hexagonal La2O3 (space group P-3m1), Si on La's site next to Sr on La's site, charge +1, spin 1/2, about C1 symmetry, nucleus: Sr with 6 O at 2.40 to 2.78 Å, part of the defect, 5.51 Å from the atom with the most spin; r2SCAN on HSE06 geometries (remark: a lower, rearranged state exists); quadrupole coupling eQVzz/h of ⁸⁷Sr 84.7 MHz; net spin on the atom (in its Voronoi cell) 0.000 electrons
tetragonal SrTiO3 (space group I4/mcm), Re on Ti's site, charge +2, spin 1/2, about C1 symmetry, nucleus: Sr with 12 O at 2.64 to 2.94 Å, 3.43 Å from the atom with the most spin; HSE06 (remark: some of the distortion may be the host's own); quadrupole coupling eQVzz/h of ⁸⁷Sr 9.08 MHz; field-gradient asymmetry η 0.75; net spin on the atom (in its Voronoi cell) 0.001 electrons; net d spin on the atom (in its PAW sphere) 0.001 electrons
ferroelectric orthorhombic hafnia, Sr–Y complex (Sr_Hf–Y_Hf), charge 0, spin 1/2, about C1 symmetry, nucleus: Sr with 8 O at 2.33 to 2.86 Å, part of the defect, 2.47 Å from the atom with the most spin; PBEsol on HSE06 geometries (remark: a lower, rearranged state exists; the electron may be partly the host's own); quadrupole coupling eQVzz/h of ⁸⁷Sr -83.6 MHz; net spin on the atom (in its Voronoi cell) 0.000 electrons
HZO (space group Pc), Sr-on-Hf substitution (Sr_Hf), polar orthorhombic phase, Hf and Zr in alternate (001) planes, charge -1, spin 1/2, about C1 symmetry, nucleus: Sr with 8 O at 2.32 to 3.06 Å, part of the defect, 2.34 Å from the atom with the most spin; DD-PBE0 on HSE06 geometries (remark: this charge is never the stable one); quadrupole coupling eQVzz/h of ⁸⁷Sr -56.8 MHz; net spin on the atom (in its Voronoi cell) 0.021 electrons